crystal; system; theory; remark; result
Si/amorphous Ta₀.₉Sr₀.₁O₂.₃₅ interface; -; r2SCAN with hybrid band edges; "a learned potential made the glass; this method failed its lab check"; "conduction-edge offset (insulator minus the semiconductor) 0.849 eV; valence-edge offset (barrier for holes from the semiconductor into the insulator) 3.768 eV"
YF₃ (101)/NiAl (111) stack; -; r2SCAN+rVV10; this method missed its lab check; out-of-plane static dielectric constant of the film 12.0
monolayer α-In2Se3 (tetrahedral In down) on CoSi2(111); -; r2SCAN+rVV10; -; "work of separation without relaxation 0.313 J m⁻²; interfacial spacing 3.113 Å; contact work function 5.086 eV; ΔE_vac on adding the sheet 0.907 eV"
Nb₂Se contact to O-terminated diamond (111); -; r2SCAN meta-GGA; -; specific interface energy γi -5.56 J m⁻²
MgAl₂Se₄ (0001) with a TeO₂ (110) overlayer; -; r2SCAN+rVV10 with HSE06 band edges; -; "valence band offset (film relative to the substrate) -0.80 eV; conduction band offset (film relative to the substrate) 1.36 eV"
Nb (110) coating on Ta-ended Ta₂AlC (0001); -; r2SCAN+rVV10; -; interfacial separation 2.45 Å
R-3c Ni3C(01-12) on Pm-3m LaB6(111); -; r2SCAN+rVV10; -; "ideal work of separation 3.08 J m⁻²; minimum distance across the interface d_min 1.90 Å; Φ(film) − Φ(substrate) 0.73 eV"
F-43m HfPdSn(110) on Pnma YAlO3(001); -; r2SCAN+rVV10 with HSE06 band edges; -; "valence band offset (film relative to the substrate) 4.04 eV; conduction band offset (film relative to the substrate) -2.74 eV"
4H-SiC/amorphous P₀.₆Mg₀.₄O₁.₆₃N₀.₁₈ interface; -; r2SCAN with hybrid band edges; "a learned potential made the glass; this method failed a lab check: barrier for electrons"; conduction-edge offset (insulator minus the semiconductor) 3.531 eV
crystalline W3Ta on amorphous ZrO2 with 2 O/nm² between them; -; r2SCAN meta-GGA; "a learned potential made the glass; this method failed its lab check"; effective metal work function 4.071 eV
crystalline Pd3W on amorphous HfSiO4 with 4.5 O/nm² between them; -; r2SCAN meta-GGA; "a learned potential made the glass; this method failed its lab check"; effective metal work function 5.646 eV
interstitial Na at the Si₀.₅Ge₀.₅/Si(111) interface; 1.95 x 10^14 cm^-2; HSE06 hybrid DFT; the alloy is an ordered stand-in; "ΔE_seg (bulk Si → interface) -0.23 eV; segregation energy from bulk Si₀.₅Ge₀.₅ -0.02 eV; site energy inside Si₀.₅Ge₀.₅ with respect to that inside Si -0.22 eV"